Computed values

With r²SCAN+D4, we obtain for the (110) surface of Au3AsSe4 in I-42m a surface energy γ of 0.1 J/m2.
With r2SCAN meta-GGA, we obtain for a (10-12)-oriented hexagonal WMoRe4C4 surface in P-6m2, hexagonal a surface energy γ of 3.8 J/m2.
Calculations on a (112)-oriented monoclinic ZrNb3Mn8 surface in Cm, monoclinic with r2SCAN meta-GGA yield a surface energy γ of 2.4 J/m2.
Calculations on a (110)-oriented monoclinic Fe7Al surface in C2/m, monoclinic with r2SCAN meta-GGA yield a surface energy γ of 2.5 J/m2.
Calculations on a (0001)-oriented hexagonal NaCrTe2 surface in P6_3/mmc, hexagonal with r2SCAN meta-GGA yield a surface energy γ of 0.4 J/m2.
With r2SCAN meta-GGA, we obtain for a (110)-oriented monoclinic K4CdAsP surface in P2_1/m, monoclinic a surface energy γ of 0.2 J/m2.
Calculations on a (112)-oriented tetragonal ordered Mg0.25Zn0.75O surface in I-42m, tetragonal with r2SCAN meta-GGA yield a surface energy γ of 1.6 J/m2.
With r2SCAN meta-GGA, we obtain for a (021)-oriented orthorhombic BeZnP2 surface in Cmcm, orthorhombic a surface energy γ of 0.5 J/m2.
Calculations on the (20-1) surface of monoclinic dibismuth tetroxide (BiO2) in C2/c, monoclinic with r2SCAN meta-GGA yield a surface energy γ of 0.9 J/m2.
With r2SCAN meta-GGA, we obtain for the (100) surface of SrNi5 in Pnma a surface energy γ of 1.2 J/m2.
With r2SCAN meta-GGA, we obtain for the (112) surface of LiSi2N3 in Imm2 (remark: may be polar) a surface energy γ of 2.5 J/m2.
Calculations on a (031)-oriented orthorhombic Ti3Mo13 surface in Amm2, orthorhombic with r2SCAN meta-GGA yield a surface energy γ of 3.2 J/m2.
Calculations on a (0001)-oriented trigonal FeCoAl3 surface in P3m1, trigonal with r2SCAN meta-GGA yield a surface energy γ of 1.9 J/m2.
With r2SCAN meta-GGA, we obtain for a (110)-oriented cubic Sc6Ni8Ru8Si7 surface in Fm-3m, cubic (NM calculation) a surface energy γ of 2.1 J/m2.
With r2SCAN meta-GGA, we obtain for the (001) surface of TaCo6Ni in P4/mmm a surface energy γ of 2.5 J/m2.
With r2SCAN meta-GGA, we obtain for a (10-11)-oriented rhombohedral CsAuCd2 surface in R3m, rhombohedral a surface energy γ of 0.4 J/m2.
Calculations on a (20-21)-oriented hexagonal W3OsC2 surface in P-6m2, hexagonal with r2SCAN meta-GGA yield a surface energy γ of 3.5 J/m2.
With r2SCAN meta-GGA, we obtain for the (131) surface of ScRe2CoB3 in Cmcm a surface energy γ of 2.6 J/m2.
Calculations on the (120) surface of LiBe4In4Al5Si6N20 in Pc with r2SCAN meta-GGA (remark: may be polar) yield a surface energy γ of 2.0 J/m2.
With r2SCAN meta-GGA, we obtain for a (110)-oriented cubic Mn22SnB6 surface in Fm-3m, cubic a surface energy γ of 2.0 J/m2.
Calculations on a (010)-oriented orthorhombic TlCoO2 surface in Cmc2_1, orthorhombic with r2SCAN meta-GGA yield a surface energy γ of 0.3 J/m2.
Calculations on the (011) surface of orthorhombic dimagnesium silicate (Mg2SiO4) in Pbam, orthorhombic with r2SCAN meta-GGA yield a surface energy γ of 1.2 J/m2.
Calculations on the (170) surface of MnFeB in Cmcm with r2SCAN meta-GGA yield a surface energy γ of 2.5 J/m2.
With r2SCAN meta-GGA, we obtain for a (103)-oriented tetragonal LiBa3Sc2GaAs2O5 surface in I-4m2, tetragonal (remark: may be polar) a surface energy γ of 0.9 J/m2.
Calculations on the (111) surface of TiMn3Co8Si4 in Pm-3m with r2SCAN meta-GGA yield a surface energy γ of 2.8 J/m2.
Calculations on a (101)-oriented tetragonal Al2SiTe surface in I-42d, tetragonal with r²SCAN+rVV10 (remark: may be polar) yield a surface energy γ of 0.9 J/m2.
With r2SCAN meta-GGA, we obtain for the (11-20) surface of TiMnH in R3 a surface energy γ of 1.5 J/m2.
Calculations on a (001)-oriented tetragonal BaMn2SbP surface in I4mm, tetragonal with r2SCAN meta-GGA yield a surface energy γ of 0.6 J/m2.
With r2SCAN meta-GGA, we obtain for a (112)-oriented tetragonal LiZnAsSe4 surface in I-4, tetragonal a surface energy γ of 0.3 J/m2.
Calculations on the (0001) surface of V2Al5C5 in P63/mmc with r2SCAN meta-GGA yield a surface energy γ of 1.2 J/m2.
Calculations on a (110)-oriented tetragonal ThMn2AlGe surface in I4mm, tetragonal with r2SCAN meta-GGA yield a surface energy γ of 1.6 J/m2.
Calculations on the (10-1) surface of Y6Co3Ni in Cm with r2SCAN meta-GGA yield a surface energy γ of 0.9 J/m2.